Simulation summary

According to r2SCAN+U, CaCu3HfTc3O12 [R-3, rhombohedral] has a shear modulus of 100 GPa and a Young's modulus E of 261 GPa.
At the r2SCAN level, Ti2Ni2In [P4/mbm, tetragonal] shows a shear modulus of 73 GPa and a Young's modulus E of 189 GPa.